Calculated properties

We ran PBEsol ΔSCF on r²SCAN geometries on a Hf atom (bonded to 5 O at 1.94 to 2.25 Å and 1 H at 2.21 Å; bonded to the added H; 3.0 Å into the monoclinic HfO2(010) from the electrode's outer plane) at H on O's site (2.0 Å into the monoclinic HfO2(010) from the electrode's outer plane) in a stack of O-enriched TiN(001)/monoclinic HfO2(010)/TiN(001) heterostructure (O excess of 3.7 nm⁻²) (remark: atoms' shifts narrowly missed their lab check; one small model of the interface; the oxide's binding energies are probably too high) and found that its ΔEB(Hf 4f) relative to HfF4 vapor (solid referred to the Fermi level, vapor to the vacuum level) is -8.57 eV.
When a Hf atom (bonded to 6 O at 2.06 to 2.25 Å and 1 H at 2.15 Å; bonded to the added H; 2.7 Å into the monoclinic HfO2(010) from the electrode's outer plane) at interstitial H (1.3 Å outside the electrode's outer plane) in a stack of monoclinic HfO2(010) between W(110) electrodes with 5.6 more O per nm² is calculated with r²SCAN ΔSCF (remark: atoms' shifts narrowly missed their lab check; one small model of the interface; a final state screened by an electron from the metal, up to 1 eV under the poorly screened one; the oxide's binding energies are probably too high), the ΔEB(Hf 4f) relative to HfF4 vapor (solid referred to the Fermi level, vapor to the vacuum level) is -8.92 eV.